Computed values

According to r2SCAN+SOC, Ba₈Cu₃Au₃Zn₂ in P1 (remark: doubtful: it includes the strain energy of another functional's geometry) has an energy relative to the Fmm2 order with 100% unlike pairs of 2.449 meV/atom.